Computed values

Ir₆Zn₅Ge in Cmmm, V_{Zn}⁰ defect (site 3 of 3), 36-atom cell by r²SCAN => density of electronic states g(E) within roughly 0.4 eV on either side of the Fermi level 0.584 states/eV per atom